DFT results

the reaction Mo((CH3)3CN)2Cl2* → Mo((CH3)3CN)2Cl* + Cl* on Mo(110) precovered with 11.4 Si per nm², 1.75 nm² cell
functional: RPBE//rev-vdW-DF2
remark: the surface itself rearranges; the clean surface's value is doubtful
transition-state destabilisation relative to the clean surface, both energies referenced to the gas (positive = less stable): 2.31 eV

reaction Ru(CH2CHCHCH2)(PhEt)* → Ru(CH2CHCCH2)(PhEt)* + H* on Ru(10-15) precovered with 5.9 NH per nm², 1.69 nm² cell, PhEt: ethylbenzene
functional: RPBE//rev-vdW-DF2
remark: the layer rearranges into a higher form than its reference, and a lower one may exist; the search may have missed a lower arrangement of the layer; it binds differently on the clean surface
transition-state destabilisation relative to the clean surface, both energies referenced to the gas (positive = less stable): 2.96 eV